the reaction Ir(MeCp)(chd)* → Ir(cyclo[CH2CHCHCHCHCH])(MeCp)* + H* on Ir(111) precovered with 5.6 CO per nm² (1.61 nm² cell, chd: 1,3-cyclohexadiene) was studied in r2SCAN+rVV10//rev-vdW-DF2 (remark: the same calculation in rev-vdW-DF2 missed its lab check on clean surfaces' barriers; any barrier to entering the layer is left out), where its energy of the activated complex relative to the reactant in the gas phase equals -1.13 eV.
Within RPBE//rev-vdW-DF2, the reaction RuCp2* → Ru(cyclo[CCHCHCHCH])(Cp)* + H* on Ru(0001) precovered with 7.5 CO per nm² (1.59 nm² cell) (remark: any barrier to entering the layer is left out) is found to have an energy of the activated complex relative to the reactant in the gas phase of 1.70 eV.